Computed values

When Al-substituted rutile TiO$_{2}$ (8-f.u. supercell, 2 Al_Ti, 1 oxygen vacancy) (most stable configuration found, (101)-oriented film pseudomorphic on SnO$_{2}$, P1 symmetry) is calculated with r²SCAN+rVV10 (remark: not checked against measurements; the film keeps a shear from its dopants' order), the in-plane strain ε$_{a}$ imposed through the basal lattice constant (tensile > 0) is 4.71 % and the in-plane film strain due to the mismatch in c (positive if tensile) is 8.37 %.